Simulation summary

Calculations on tetragonal NpSb (P4/mmm) with r2SCAN yield a median-to-maximum ratio of the plasma frequencies along the three principal axes of 0.51, a solar absorptance α_s (flat surface) of 47 %, a daylight transmittance at a film thickness of 10 nm of 28 %, a LSPR quality factor −ε′/ε″ (λ = 300 nm) of 0.03, a reflectivity at 300 nm of 45 % and a polarization contrast in reflectance at 300 nm of 12 points.
Calculations on CuAlCl4 (P-42c) with r2SCAN yield an E_f of -1.40 eV per atom.
Calculations on rhombohedral K3CuC4N4 (R3c) with r2SCAN, static, by perturbation theory yield a maximum static SHG coefficient for parallel polarizations of 1.39 pm/V and a powder-averaged static SHG coefficient of 1.226 pm/V.
Calculations on monoclinic GaZnAgS3 (Cm) (temperature: 300) with Boltzmann equation in PET-MAD, on a structure that the potential relaxed and DFT didn't yield an average lattice thermal conductivity at 300 K from the Boltzmann transport equation with a machine-learned potential of 2.37 W/mK, a lattice thermal conductivity along the most conductive direction at 300 K from the Boltzmann transport equation with a machine-learned potential of 2.63 W/mK, a smallest principal value of the MLIP-based BTE lattice thermal conductivity tensor at 300 K of 2.16 W/mK, a highest-to-lowest directional ratio of lattice thermal conductivity κ_l at 300 K obtained by solving the BTE with a machine learning potential (MLP) of 1.22, a mean phonon thermal conductivity κ_ph at 300 K for isotopically pure material (Boltzmann transport, machine-learned force field) of 2.39 W/mK and an average phonon linewidth-to-frequency ratio at 300 K from the Boltzmann transport equation with a machine-learned interatomic potential of 3.20 %.